Calculated properties

Y6PdTe2 (Pnma), (101) surface, ending in Y over half a plane of Y, Pd, Y, Te and Y by r²SCAN+rVV10 -> directionally averaged tensile surface stress 0.5 N/m
BiMnCl6 (C2) by r²SCAN+U+rVV10 -> net magnetization 0.22 T
In6WO12 (indium tungsten oxide) (No. 148), oxygen self-interstitial (O_i) by r²SCAN with HSE06 band edges -> no. of unpaired electrons for defect charge +3 1, no. of unpaired electrons for defect charge +2 0.00, no. of unpaired electrons for defect charge +1 1, no. of unpaired electrons for defect charge 0 0.00, no. of unpaired electrons for defect charge -2 0.00
CaAu3Ga intermetallic (No. 205), isolated Te solute atom by DFT (r2SCAN) (remark: it replaces Au) -> solution energy E_sol at solute saturation 1.79 eV, solute-induced volume change 14.7 Å³ per solute atom
Al6 Ca4 O12 Te1 (No. 217), neutral calcium vacancy (VCa), Ca-rich by DFT (r2SCAN) -> ΔE_f 8.28 eV
hexagonal La2O3, lanthanum vacancy (VLa) by hybrid DFT (HSE06) (remark: shallow levels aren't counted) -> lowest stable charge state -3 e
CaWO4 (I41/a), Li on Ca's site by r²SCAN with HSE06 band edges (remark: further charges may be stable) -> charge-state transition level (0/-1) referenced to the VBM 0.91 eV, charge-state transition level (0/-1) under the CBM 4.77 eV
OsGa3 (P42/mnm), Si on Ga's site, site 8j at 0.35 0.35 0.27 by DD-RSH-CAM -> charge-state transition level (+1/0) referenced to the VBM 0.93 eV, charge-state transition level (+1/0) under the CBM 0.01 eV